Relaxed structures from a DFT study of an As vacancy near the interface of pseudomorphic In0.5Ga0.5As on InP(001)

They can include metastable forms and reference structures, such as a clean host or a free molecule. Learned potentials proposed many of the starting structures, and made any amorphous part.

A periodic cell (As55Ga24In72P40, charge +1), relaxed in HSE06:
191
Lattice="11.8138 0 0 0 11.8138 0 0 0 35.5036" pbc="T T T"
As 4.369 1.593 0.754
As 10.274 1.593 0.758
As 1.523 4.37 0.76
As 7.431 4.367 0.753
As 4.366 7.499 0.758
As 10.277 7.5 0.755
As 1.524 10.273 0.753
As 7.43 10.285 0.762
In 5.904 0.045 2.204
In 11.812 0.031 2.19
Ga 2.954 2.989 2.228
Ga 8.855 2.99 2.229
In -0.001 5.944 2.2
In 5.904 5.937 2.191
Ga 2.945 8.893 2.23
Ga 8.859 8.898 2.224
As 1.594 1.494 3.679
As 7.491 1.519 3.701
As 4.305 4.488 3.689
As 10.206 4.491 3.688
As 1.589 7.408 3.699
As 7.498 7.409 3.674
As 4.303 10.392 3.683
As 10.216 10.393 3.687
Ga 8.855 0.046 5.15
In 0.005 3 5.119
In 5.899 8.896 5.127
Ga 2.953 0.045 5.157
In 5.909 3.03 5.164
Ga 2.957 5.952 5.168
Ga 8.855 5.968 5.156
In 11.809 8.908 5.152
As 4.322 1.525 6.62
As 10.221 1.535 6.606
As 1.58 4.474 6.617
As 4.326 7.434 6.638
As 10.21 7.439 6.642
As 1.605 10.37 6.635
As 7.488 10.373 6.609
As 7.462 4.562 6.655
Ga 8.868 3.064 8.018
In 0.015 0.061 8.056
Ga 2.957 3.008 8.067
In 0 5.958 8.087
Ga 2.982 8.901 8.116
Ga 8.803 8.888 8.093
In 5.874 11.811 8.071
In 5.917 6.061 8.204
As 1.584 1.536 9.536
As 7.453 1.591 9.461
As 10.239 10.34 9.543
As 4.323 4.471 9.555
As 10.203 4.493 9.553
As 1.59 7.426 9.565
As 4.36 10.347 9.617
As 7.443 7.606 9.748
Ga 9.146 0.366 10.665
Ga 2.965 0.054 10.968
In 0.021 3.032 11
In 5.874 2.983 11.049
Ga 8.805 5.949 11.009
Ga 2.983 5.961 11.014
In 0.042 8.913 11.064
In 6.017 9.251 11.42
As 4.366 1.406 12.486
As 10.271 1.49 12.489
As 1.638 4.442 12.483
As 7.494 4.441 12.487
As 4.372 7.424 12.475
As 10.261 7.351 12.47
As 1.658 10.354 12.488
In 5.998 11.404 13.593
Ga 2.979 2.898 13.926
Ga 8.808 2.904 13.929
In 0.038 11.764 13.945
In 0.016 5.834 14.001
In 5.866 5.873 13.954
Ga 2.967 8.801 13.962
Ga 9.104 8.51 14.249
As 7.435 1.275 15.213
As 1.593 1.471 15.409
As 10.199 4.332 15.411
As 4.312 4.351 15.414
As 1.589 7.359 15.43
As 4.349 10.282 15.369
As 10.236 10.293 15.423
As 7.449 7.298 15.505
In 5.912 2.791 16.802
Ga 2.976 11.773 16.82
Ga 8.806 11.779 16.83
In 11.809 2.904 16.927
Ga 8.86 5.789 16.91
Ga 2.953 5.851 16.865
In 5.871 8.853 16.95
In 0.015 8.797 16.954
As 4.368 1.329 18.327
As 10.251 1.324 18.315
As 7.408 4.38 18.302
As 1.532 4.477 18.345
As 4.362 7.237 18.345
As 10.261 7.231 18.348
As 1.557 10.397 18.326
As 7.447 10.39 18.35
In 2.956 2.906 19.898
In 8.856 2.889 19.909
In 5.907 5.825 19.921
In 2.95 8.815 19.91
In 8.855 8.811 19.915
In 11.806 11.766 19.931
In 0 5.862 19.96
In 5.901 11.773 19.953
P 1.46 1.455 21.38
P 7.369 1.452 21.405
P 4.43 4.363 21.393
P 10.332 4.363 21.39
P 7.364 7.341 21.377
P 1.464 7.367 21.4
P 4.429 10.277 21.395
P 10.341 10.276 21.391
In 5.903 2.918 22.901
In 11.812 2.915 22.891
In 2.953 5.87 22.859
In 8.855 5.868 22.858
In 5.904 8.813 22.886
In 11.81 8.828 22.901
In 2.945 11.78 22.857
In 8.859 11.773 22.864
P 4.414 1.439 24.345
P 10.326 1.44 24.345
P 1.474 4.406 24.342
P 7.381 4.408 24.348
P 4.418 7.346 24.346
P 10.322 7.346 24.343
P 1.475 10.317 24.347
P 7.38 10.305 24.34
In 2.949 2.931 25.826
In 8.858 2.93 25.826
In 5.904 5.884 25.828
In 11.81 5.883 25.823
In 2.951 8.838 25.825
In 8.857 8.835 25.826
In 5.903 11.786 25.821
In 11.811 11.792 25.828
P 1.468 1.461 27.297
P 7.374 1.458 27.292
P 4.423 4.414 27.296
P 10.331 4.414 27.296
P 1.467 7.367 27.294
P 7.375 7.367 27.298
P 4.425 10.321 27.296
P 10.33 10.32 27.295
In 5.904 2.943 28.772
In 11.811 2.945 28.774
In 2.95 5.898 28.774
In 8.858 5.897 28.775
In 5.904 8.851 28.774
In 11.811 8.851 28.773
In 2.951 11.805 28.774
In 8.857 11.804 28.773
P 4.418 1.481 30.247
P 10.324 1.481 30.246
P 1.474 4.421 30.247
P 7.381 4.421 30.247
P 4.418 7.388 30.247
P 10.324 7.389 30.247
P 1.474 10.328 30.247
P 7.381 10.328 30.247
In 5.904 0.004 31.703
In 11.811 0.005 31.703
In 2.95 2.958 31.74
In 8.858 2.959 31.739
In 5.904 5.913 31.705
In 11.811 5.911 31.703
In 2.951 8.865 31.74
In 8.857 8.865 31.741
P 1.463 1.468 33.201
P 7.371 1.467 33.198
P 4.428 4.463 33.199
P 10.336 4.463 33.2
P 1.464 7.373 33.199
P 7.37 7.377 33.203
P 4.43 10.37 33.2
P 10.335 10.371 33.199
In 5.905 2.971 34.647
In 11.811 8.878 34.647
In 2.952 0.019 34.697
In 8.858 0.021 34.697
In 11.812 2.973 34.653
In 2.951 5.926 34.698
In 8.859 5.926 34.697
In 5.904 8.882 34.656

A periodic cell (As55Ga24In72P40, charge -3), relaxed in HSE06:
191
Lattice="11.8138 0 0 0 11.8138 0 0 0 35.5036" pbc="T T T"
As 4.348 1.595 0.759
As 10.253 1.599 0.759
As 1.499 4.38 0.757
As 7.409 4.378 0.76
As 4.346 7.504 0.758
As 10.253 7.505 0.76
As 1.5 10.284 0.76
As 7.4 10.295 0.754
In 5.874 0.042 2.237
In 11.781 0.036 2.225
Ga 2.923 2.994 2.246
In 5.878 5.947 2.225
In 11.783 5.944 2.229
Ga 8.822 8.908 2.24
Ga 8.83 2.993 2.256
Ga 2.922 8.898 2.254
As 1.56 1.512 3.687
As 7.465 1.518 3.704
As 4.271 4.489 3.689
As 10.176 4.493 3.701
As 1.555 7.42 3.7
As 7.463 7.433 3.686
As 4.269 10.392 3.701
As 10.165 10.4 3.687
Ga 2.904 0.05 5.196
Ga 8.816 0.049 5.205
In 5.871 3.021 5.19
In 11.774 2.995 5.177
Ga 2.92 5.958 5.194
Ga 8.817 5.98 5.19
In 5.868 8.912 5.194
In 11.756 8.914 5.175
As 4.289 1.518 6.628
As 10.179 1.535 6.644
As 1.543 4.487 6.631
As 7.43 4.55 6.638
As 1.503 10.41 6.632
As 4.275 7.432 6.651
As 10.174 7.446 6.656
As 7.455 10.389 6.657
Ga 2.919 3.003 8.102
Ga 8.796 3.054 8.087
In 11.773 5.967 8.14
Ga 2.884 8.93 8.1
In 11.726 0.042 8.183
In 5.867 0.054 8.166
In 5.879 6.022 8.215
Ga 8.809 8.916 8.182
As 7.458 1.608 9.537
As 4.234 10.374 9.55
As 1.554 1.543 9.557
As 4.276 4.464 9.576
As 10.166 4.499 9.578
As 1.538 7.457 9.587
As 7.402 7.549 9.706
As 10.11 10.419 9.662
In 11.809 3.037 11.042
Ga 2.916 5.943 11.046
Ga 2.97 0.105 11.058
In 5.795 2.927 11.107
Ga 8.8 5.981 11.078
In 11.742 8.92 11.096
Ga 8.678 0.132 11.159
In 5.829 9.143 11.275
As 10.292 1.515 12.474
As 7.486 4.414 12.498
As 1.588 4.466 12.509
As 4.304 7.366 12.486
As 1.614 10.353 12.491
As 4.475 1.266 12.622
As 10.141 7.453 12.576
In 7.167 10.835 13.07
Ga 3.025 2.862 13.836
Ga 8.857 2.877 13.955
In 5.919 5.911 13.974
In 11.785 5.931 13.984
Ga 3.033 8.892 13.983
In 0.014 11.802 13.972
Ga 8.745 8.959 14.109
As 7.456 1.187 15.129
As 4.558 10.439 15.166
As 1.653 1.467 15.404
As 4.343 4.332 15.382
As 10.229 4.359 15.422
As 1.643 7.376 15.422
As 7.52 7.325 15.517
As 10.338 10.261 15.505
In 5.975 2.738 16.703
Ga 3.086 11.704 16.709
Ga 2.999 5.843 16.821
In 5.851 8.882 16.815
Ga 8.887 11.806 16.766
In 0.041 2.902 16.878
Ga 8.865 5.805 16.886
In 0.097 8.805 16.966
As 4.403 1.324 18.288
As 10.3 1.343 18.324
As 7.431 4.356 18.285
As 1.566 4.482 18.334
As 10.297 7.235 18.35
As 4.4 7.255 18.319
As 1.647 10.407 18.335
As 7.473 10.388 18.292
In 2.999 2.898 19.839
In 8.887 2.892 19.878
In 5.938 5.825 19.859
In 0.027 5.864 19.928
In 3.002 8.811 19.884
In 8.869 8.83 19.852
In 0.045 11.766 19.885
In 5.946 11.769 19.883
P 7.396 1.447 21.398
P 1.501 1.461 21.377
P 4.458 4.369 21.378
P 10.361 4.367 21.396
P 7.392 7.345 21.36
P 1.496 7.369 21.4
P 4.478 10.284 21.393
P 10.368 10.282 21.375
In 2.98 5.867 22.827
In 8.877 5.876 22.823
In 2.979 11.779 22.821
In 8.886 11.772 22.828
In 0.028 2.913 22.862
In 5.928 2.918 22.862
In 0.016 8.831 22.864
In 5.938 8.812 22.856
P 4.438 1.445 24.342
P 10.347 1.443 24.341
P 1.496 4.41 24.342
P 7.4 4.413 24.341
P 4.44 7.349 24.34
P 10.342 7.353 24.34
P 1.496 10.322 24.339
P 7.406 10.308 24.34
In 2.967 2.93 25.806
In 8.874 2.932 25.802
In 0.012 5.885 25.802
In 5.92 5.885 25.807
In 2.966 8.839 25.801
In 8.874 8.837 25.81
In 0.014 11.792 25.807
In 5.921 11.787 25.8
P 1.479 1.465 27.295
P 7.386 1.464 27.289
P 4.434 4.418 27.294
P 10.341 4.419 27.292
P 1.478 7.372 27.291
P 7.385 7.371 27.296
P 4.435 10.325 27.291
P 10.343 10.326 27.295
In 0.002 2.946 28.765
In 5.91 2.944 28.763
In 2.955 5.9 28.765
In 8.863 5.899 28.766
In 0.004 8.852 28.765
In 5.909 8.853 28.765
In 2.957 11.805 28.765
In 8.863 11.807 28.765
P 4.418 1.486 30.244
P 10.325 1.487 30.244
P 1.474 4.427 30.245
P 7.381 4.426 30.244
P 4.417 7.393 30.245
P 10.325 7.394 30.245
P 1.474 10.333 30.244
P 7.381 10.334 30.245
In 5.899 0.007 31.707
In 11.806 0.007 31.707
In 2.946 2.96 31.743
In 8.852 2.962 31.742
In 5.899 5.913 31.707
In 11.806 5.914 31.707
In 2.945 8.867 31.742
In 8.852 8.868 31.744
P 1.454 1.473 33.199
P 7.36 1.476 33.196
P 4.419 4.468 33.199
P 10.325 4.469 33.198
P 1.453 7.381 33.198
P 7.36 7.381 33.199
P 4.416 10.376 33.196
P 10.325 10.376 33.199
In 2.936 0.021 34.713
In 8.841 0.025 34.71
In 5.89 2.974 34.667
In 11.795 2.975 34.665
In 2.936 5.929 34.711
In 8.843 5.929 34.713
In 5.886 8.883 34.665
In 11.795 8.88 34.666

A periodic cell (As55Ga24In72P40, charge +2, net moment 1 μB), relaxed in HSE06:
191
Lattice="11.8138 0 0 0 11.8138 0 0 0 35.5036" pbc="T T T"
As 4.373 1.589 0.741
As 10.279 1.589 0.744
As 1.528 4.363 0.745
As 7.436 4.362 0.74
As 4.371 7.494 0.743
As 10.281 7.495 0.742
As 1.529 10.267 0.739
As 7.434 10.277 0.744
In 0.004 0.026 2.166
In 5.907 0.035 2.175
Ga 2.956 2.981 2.206
Ga 8.861 2.985 2.207
In 0.002 5.936 2.173
In 5.907 5.931 2.167
Ga 2.95 8.885 2.207
Ga 8.861 8.892 2.2
As 1.599 1.487 3.662
As 7.498 1.505 3.674
As 4.307 4.482 3.667
As 10.214 4.483 3.668
As 1.595 7.396 3.675
As 7.502 7.401 3.654
As 4.306 10.386 3.662
As 10.22 10.386 3.663
Ga 2.957 0.036 5.13
Ga 8.865 0.041 5.119
In 0.009 2.991 5.093
In 5.909 3.009 5.118
Ga 2.955 5.938 5.14
Ga 8.862 5.96 5.123
In 5.898 8.886 5.093
In 11.811 8.895 5.11
As 4.322 1.519 6.596
As 10.228 1.524 6.587
As 1.583 4.462 6.601
As 7.476 4.527 6.608
As 4.325 7.424 6.61
As 10.224 7.426 6.614
As 1.597 10.362 6.604
As 7.492 10.365 6.576
In 0.015 0.049 8.033
In 5.904 0.013 8.024
Ga 2.955 2.991 8.045
Ga 8.879 3.052 7.992
Ga 8.829 8.896 8.037
In 0.004 5.945 8.062
In 5.907 5.999 8.123
Ga 2.956 8.879 8.064
As 7.464 1.586 9.449
As 1.583 1.522 9.526
As 4.319 4.46 9.536
As 10.216 4.475 9.537
As 10.238 10.334 9.53
As 4.321 10.389 9.544
As 1.588 7.417 9.55
As 7.496 7.512 9.64
Ga 9.151 0.361 10.656
Ga 2.935 0.039 10.971
In 0.015 3.009 10.992
In 5.901 3 11.017
Ga 2.954 5.925 10.99
Ga 8.834 5.918 11.005
In 0.035 8.902 11.044
In 5.838 8.952 11.113
As 4.325 1.466 12.441
As 10.26 1.481 12.494
As 1.611 4.44 12.483
As 7.498 4.446 12.486
As 4.32 7.361 12.523
As 10.257 7.355 12.467
As 1.635 10.354 12.485
Ga 2.956 2.93 13.942
Ga 8.837 2.941 13.925
In 5.817 11.716 13.911
In 0.014 5.852 14.006
In 5.891 5.857 13.988
Ga 2.932 8.815 13.955
In 0.034 11.776 13.962
Ga 9.121 8.51 14.263
As 7.497 1.381 15.321
As 1.594 1.479 15.419
As 4.309 4.359 15.433
As 10.213 4.35 15.426
As 1.585 7.372 15.441
As 4.304 10.236 15.434
As 10.234 10.304 15.434
As 7.457 7.309 15.514
In 0.003 2.916 16.947
In 5.906 2.854 16.886
Ga 8.87 5.805 16.929
Ga 2.952 5.866 16.882
Ga 2.951 11.792 16.867
Ga 8.831 11.777 16.885
In 0.013 8.811 16.974
In 5.898 8.841 16.996
As 10.267 1.34 18.343
As 7.426 4.422 18.348
As 4.366 1.339 18.351
As 1.537 4.49 18.358
As 4.361 7.243 18.366
As 10.266 7.243 18.365
As 1.548 10.403 18.355
As 7.45 10.403 18.379
In 2.954 2.921 19.925
In 8.863 2.9 19.941
In 2.953 8.824 19.937
In 8.863 8.819 19.944
In 5.907 5.849 19.963
In 0.004 5.871 19.981
In 5.899 11.786 19.985
In 11.809 11.78 19.969
P 1.466 1.467 21.401
P 7.373 1.462 21.421
P 4.433 4.373 21.411
P 10.339 4.375 21.407
P 1.467 7.375 21.414
P 7.37 7.359 21.401
P 4.431 10.285 21.413
P 10.344 10.285 21.411
In 0.001 2.926 22.914
In 5.906 2.927 22.922
In 2.955 5.879 22.88
In 8.86 5.877 22.879
In 0.001 8.835 22.921
In 5.906 8.826 22.912
In 2.949 11.789 22.88
In 8.861 11.782 22.886
P 4.419 1.447 24.357
P 10.33 1.448 24.356
P 1.478 4.414 24.355
P 7.386 4.416 24.359
P 4.422 7.353 24.357
P 10.327 7.353 24.355
P 1.479 10.324 24.358
P 7.384 10.315 24.355
In 2.953 2.937 25.838
In 8.861 2.936 25.838
In 0 5.889 25.837
In 5.907 5.89 25.84
In 2.954 8.844 25.838
In 8.86 8.841 25.839
In 0 11.798 25.84
In 5.907 11.794 25.836
P 1.472 1.466 27.302
P 7.378 1.464 27.299
P 4.428 4.418 27.301
P 10.335 4.419 27.301
P 1.472 7.372 27.3
P 7.379 7.371 27.303
P 4.428 10.325 27.301
P 10.335 10.325 27.301
In 0 2.948 28.777
In 5.907 2.947 28.776
In 2.954 5.901 28.777
In 8.861 5.9 28.778
In 0 8.854 28.776
In 5.907 8.854 28.777
In 2.954 11.808 28.777
In 8.86 11.807 28.777
P 4.422 1.483 30.246
P 10.329 1.483 30.245
P 1.479 4.422 30.246
P 7.385 4.422 30.246
P 4.422 7.39 30.246
P 10.329 7.39 30.246
P 1.479 10.329 30.246
P 7.386 10.329 30.245
In 0.001 0.005 31.697
In 5.908 0.004 31.697
In 2.954 2.958 31.734
In 8.861 2.958 31.734
In 0.001 5.911 31.697
In 5.908 5.912 31.698
In 2.954 8.865 31.734
In 8.86 8.865 31.735
P 1.468 1.466 33.193
P 7.375 1.465 33.191
P 4.433 4.462 33.192
P 10.341 4.461 33.192
P 1.468 7.371 33.191
P 7.374 7.374 33.195
P 4.434 10.368 33.192
P 10.34 10.369 33.192
In 0.001 2.97 34.636
In 5.908 2.968 34.633
In 0.001 8.875 34.633
In 5.907 8.878 34.638
In 2.955 0.015 34.683
In 8.862 0.018 34.682
In 2.954 5.922 34.683
In 8.862 5.923 34.683

A periodic cell (As55Ga24In72P40, charge -2, net moment 1 μB), relaxed in HSE06:
191
Lattice="11.8138 0 0 0 11.8138 0 0 0 35.5036" pbc="T T T"
As 4.358 1.594 0.761
As 10.262 1.598 0.762
As 1.509 4.378 0.762
As 7.418 4.376 0.761
As 4.354 7.503 0.761
As 10.263 7.503 0.761
As 1.51 10.28 0.761
As 7.411 10.294 0.762
In 5.884 0.042 2.237
In 11.793 0.035 2.22
Ga 2.936 2.99 2.246
In 5.889 5.945 2.221
In 11.795 5.945 2.227
Ga 8.84 8.909 2.241
Ga 8.841 2.994 2.254
Ga 2.932 8.896 2.253
As 1.574 1.505 3.69
As 7.48 1.516 3.709
As 4.286 4.487 3.694
As 10.188 4.495 3.704
As 1.569 7.417 3.706
As 7.475 7.432 3.685
As 4.278 10.392 3.706
As 10.191 10.396 3.696
Ga 2.914 0.044 5.201
Ga 8.836 0.047 5.199
In 5.888 3.02 5.188
In 11.791 2.994 5.166
Ga 2.934 5.953 5.192
Ga 8.832 5.987 5.184
In 5.883 8.912 5.184
In 11.787 8.916 5.186
As 4.303 1.515 6.631
As 10.204 1.529 6.641
As 1.557 4.481 6.632
As 7.45 4.553 6.639
As 4.292 7.433 6.649
As 10.188 7.453 6.661
As 1.533 10.403 6.67
As 7.47 10.387 6.651
Ga 2.931 2.994 8.095
Ga 8.826 3.053 8.067
In 11.79 5.968 8.126
Ga 2.928 8.918 8.125
In 11.729 0.036 8.197
In 5.891 0.057 8.152
In 5.886 6.017 8.2
Ga 8.832 8.934 8.174
As 7.481 1.614 9.515
As 1.586 1.52 9.565
As 4.281 4.467 9.569
As 10.197 4.486 9.569
As 1.547 7.453 9.591
As 4.316 10.354 9.592
As 7.444 7.528 9.693
As 10.089 10.437 9.691
In 0.017 3.019 11.03
Ga 2.92 5.935 11.037
Ga 2.994 0.064 11.05
In 5.827 2.943 11.062
Ga 8.824 5.952 11.057
In 11.745 8.928 11.076
Ga 8.631 0.153 11.197
In 5.899 9.038 11.304
As 10.288 1.523 12.468
As 1.617 4.437 12.509
As 7.49 4.416 12.489
As 4.296 7.351 12.511
As 10.145 7.441 12.543
As 1.614 10.35 12.488
As 4.519 1.261 12.573
In 6.879 11.13 13.141
Ga 3.046 2.833 13.873
Ga 8.873 2.901 13.94
In 5.906 5.88 13.975
In 11.796 5.919 13.973
Ga 3.02 8.895 13.983
Ga 8.668 8.906 14.015
In 0.002 11.804 13.952
As 7.477 1.246 15.172
As 4.538 10.43 15.181
As 1.637 1.454 15.4
As 4.327 4.33 15.395
As 10.229 4.372 15.416
As 1.625 7.386 15.41
As 10.242 10.269 15.414
As 7.48 7.327 15.499
In 5.941 2.752 16.741
Ga 3.062 11.705 16.721
Ga 2.974 5.853 16.825
In 5.835 8.882 16.832
Ga 8.872 11.797 16.782
In 0.033 2.907 16.877
Ga 8.86 5.82 16.874
In 0.023 8.81 16.908
As 4.381 1.314 18.297
As 10.291 1.343 18.311
As 7.424 4.371 18.274
As 1.553 4.483 18.33
As 10.276 7.243 18.339
As 4.381 7.254 18.316
As 1.594 10.395 18.294
As 7.457 10.388 18.294
In 2.983 2.901 19.848
In 8.874 2.894 19.872
In 5.924 5.828 19.863
In 0.012 5.869 19.923
In 2.963 8.815 19.867
In 8.855 8.833 19.861
In 0.032 11.765 19.884
In 5.931 11.767 19.895
P 1.485 1.46 21.369
P 7.386 1.451 21.389
P 4.447 4.37 21.373
P 10.347 4.37 21.382
P 7.378 7.346 21.355
P 1.479 7.37 21.39
P 4.45 10.28 21.376
P 10.357 10.285 21.369
In 2.967 5.87 22.825
In 8.865 5.876 22.824
In 2.966 11.78 22.822
In 8.876 11.776 22.828
In 0.014 2.916 22.859
In 5.918 2.92 22.863
In 0.004 8.833 22.865
In 5.917 8.814 22.85
P 4.428 1.444 24.334
P 10.338 1.444 24.335
P 1.486 4.41 24.332
P 7.391 4.413 24.335
P 4.429 7.349 24.334
P 10.331 7.352 24.333
P 1.486 10.322 24.334
P 7.392 10.308 24.327
In 2.958 2.932 25.804
In 8.866 2.934 25.802
In 0.004 5.886 25.801
In 5.912 5.886 25.806
In 2.958 8.84 25.801
In 8.863 8.839 25.805
In 0.006 11.794 25.806
In 5.913 11.788 25.798
P 1.474 1.466 27.29
P 7.38 1.463 27.284
P 4.429 4.418 27.289
P 10.336 4.419 27.288
P 1.472 7.372 27.286
P 7.379 7.372 27.291
P 4.43 10.325 27.287
P 10.336 10.325 27.288
In 0 2.948 28.763
In 5.907 2.945 28.761
In 2.952 5.901 28.763
In 8.86 5.901 28.764
In -0.001 8.854 28.762
In 5.906 8.854 28.764
In 2.954 11.807 28.763
In 8.86 11.808 28.763
P 4.418 1.486 30.242
P 10.324 1.486 30.242
P 1.474 4.426 30.243
P 7.38 4.426 30.241
P 4.417 7.393 30.242
P 10.324 7.394 30.243
P 1.473 10.333 30.242
P 7.381 10.333 30.242
In 5.901 0.008 31.705
In 11.807 0.008 31.706
In 2.947 2.961 31.741
In 8.854 2.962 31.74
In 5.901 5.915 31.706
In 11.808 5.914 31.705
In 2.947 8.868 31.741
In 8.854 8.869 31.742
P 1.458 1.472 33.2
P 7.364 1.475 33.196
P 4.423 4.467 33.199
P 10.329 4.468 33.198
P 1.458 7.379 33.198
P 7.364 7.38 33.201
P 4.422 10.374 33.198
P 10.329 10.376 33.2
In 2.942 0.021 34.711
In 8.847 0.026 34.709
In 5.896 2.974 34.664
In 11.802 2.976 34.665
In 2.941 5.929 34.71
In 8.85 5.93 34.711
In 5.894 8.885 34.666
In 11.802 8.881 34.663

A periodic cell (As55Ga24In72P40, charge -1), relaxed in HSE06:
191
Lattice="11.8138 0 0 0 11.8138 0 0 0 35.5036" pbc="T T T"
As 4.357 1.594 0.759
As 10.261 1.597 0.763
As 1.509 4.376 0.764
As 7.418 4.374 0.761
As 4.354 7.502 0.762
As 10.265 7.502 0.76
As 1.511 10.278 0.761
As 7.411 10.293 0.765
In 5.881 0.044 2.232
In 11.793 0.032 2.214
Ga 2.936 2.988 2.243
In 5.89 5.944 2.215
In 11.794 5.944 2.223
Ga 8.843 8.906 2.236
Ga 8.84 2.992 2.251
Ga 2.932 8.895 2.251
As 1.576 1.499 3.689
As 7.479 1.513 3.71
As 4.288 4.485 3.692
As 10.187 4.495 3.704
As 1.569 7.414 3.707
As 7.479 7.428 3.682
As 4.277 10.393 3.705
As 10.195 10.39 3.697
Ga 2.909 0.038 5.199
Ga 8.834 0.037 5.189
In 5.89 3.022 5.183
In 11.79 2.989 5.151
Ga 2.938 5.951 5.183
Ga 8.831 5.985 5.18
In 5.891 8.916 5.168
In 11.79 8.912 5.185
As 4.306 1.509 6.626
As 10.203 1.521 6.629
As 1.555 4.477 6.622
As 7.45 4.555 6.645
As 4.3 7.439 6.636
As 10.182 7.456 6.665
As 1.534 10.395 6.682
As 7.475 10.38 6.655
Ga 8.825 3.037 8.046
In 5.886 0.047 8.141
Ga 2.929 2.987 8.069
In 11.788 5.965 8.105
Ga 2.95 8.916 8.119
In 11.705 0.021 8.187
In 5.897 6.046 8.19
Ga 8.828 8.928 8.187
As 1.575 1.509 9.538
As 7.491 1.594 9.509
As 4.273 4.487 9.53
As 10.2 4.47 9.55
As 1.554 7.446 9.572
As 4.361 10.317 9.611
As 7.429 7.549 9.733
As 10.057 10.449 9.722
Ga 2.979 0.033 10.977
In 0.011 2.999 11.008
In 5.849 2.993 10.979
Ga 2.922 5.934 11.017
Ga 8.794 5.91 11.015
In 11.783 8.964 11.025
Ga 8.586 0.165 11.275
In 5.946 9.086 11.43
As 4.443 1.359 12.461
As 10.287 1.53 12.48
As 1.646 4.393 12.48
As 7.496 4.398 12.488
As 4.29 7.343 12.491
As 10.274 7.327 12.457
As 1.639 10.346 12.477
In 6.485 11.447 13.099
In 0.038 0.004 13.911
Ga 3.034 2.85 13.907
In 5.881 5.851 13.931
Ga 8.882 2.903 13.955
In 0.062 5.841 13.986
Ga 3.025 8.871 13.971
Ga 9.114 8.491 14.23
As 7.46 1.273 15.188
As 4.514 10.43 15.184
As 1.634 1.452 15.411
As 4.332 4.335 15.413
As 10.232 4.375 15.426
As 1.627 7.388 15.415
As 10.25 10.296 15.394
As 7.447 7.299 15.498
Ga 3.062 11.719 16.74
In 5.941 2.767 16.774
Ga 2.975 5.862 16.838
In 5.84 8.922 16.845
Ga 8.82 11.789 16.796
In 0.029 2.906 16.893
Ga 8.871 5.81 16.902
In 0.03 8.808 16.922
As 4.379 1.321 18.31
As 10.281 1.327 18.297
As 7.423 4.381 18.291
As 1.555 4.486 18.332
As 10.277 7.25 18.345
As 4.395 7.265 18.305
As 1.59 10.403 18.294
As 7.455 10.386 18.32
In 2.979 2.907 19.865
In 8.878 2.89 19.878
In 5.923 5.841 19.881
In 0.017 5.868 19.933
In 2.966 8.816 19.869
In 8.862 8.828 19.888
In 0.024 11.768 19.894
In 5.922 11.776 19.918
P 1.48 1.462 21.369
P 7.387 1.455 21.391
P 4.447 4.376 21.374
P 10.347 4.369 21.378
P 1.482 7.374 21.387
P 7.377 7.35 21.366
P 4.444 10.28 21.378
P 10.358 10.289 21.376
In 2.966 5.875 22.835
In 8.867 5.874 22.834
In 2.962 11.783 22.831
In 8.874 11.78 22.842
In 0.012 2.919 22.868
In 5.917 2.926 22.872
In 0.008 8.834 22.875
In 5.913 8.819 22.864
P 4.427 1.447 24.331
P 10.338 1.448 24.337
P 1.485 4.413 24.332
P 7.391 4.415 24.337
P 4.427 7.352 24.337
P 10.333 7.353 24.331
P 1.485 10.324 24.336
P 7.39 10.312 24.329
In 2.958 2.934 25.809
In 8.866 2.936 25.811
In 0.004 5.888 25.808
In 5.911 5.888 25.813
In 2.957 8.843 25.811
In 8.864 8.84 25.81
In 0.005 11.796 25.813
In 5.911 11.792 25.805
P 1.474 1.467 27.29
P 7.379 1.464 27.286
P 4.428 4.419 27.289
P 10.336 4.421 27.289
P 1.472 7.373 27.288
P 7.38 7.373 27.291
P 4.429 10.328 27.288
P 10.335 10.326 27.288
In -0.001 2.949 28.767
In 5.906 2.947 28.766
In 2.952 5.902 28.767
In 8.86 5.902 28.769
In 5.906 8.856 28.767
In 11.812 8.855 28.767
In 2.953 11.809 28.768
In 8.859 11.808 28.767
P 4.417 1.487 30.244
P 10.324 1.487 30.242
P 1.474 4.427 30.244
P 7.379 4.427 30.243
P 4.417 7.394 30.242
P 10.323 7.394 30.245
P 1.473 10.334 30.243
P 7.38 10.334 30.244
In 5.9 0.008 31.706
In 11.806 0.009 31.707
In 2.946 2.962 31.743
In 8.854 2.963 31.741
In 5.9 5.916 31.707
In 11.807 5.915 31.706
In 2.947 8.869 31.742
In 8.853 8.87 31.745
P 1.457 1.472 33.201
P 7.364 1.474 33.197
P 4.422 4.468 33.2
P 10.329 4.467 33.199
P 1.458 7.379 33.198
P 7.363 7.381 33.203
P 4.422 10.374 33.199
P 10.328 10.376 33.202
In 2.942 0.02 34.709
In 8.846 0.026 34.709
In 5.896 2.975 34.661
In 11.801 2.975 34.664
In 2.941 5.928 34.71
In 8.85 5.928 34.709
In 5.894 8.885 34.666
In 11.803 8.88 34.661
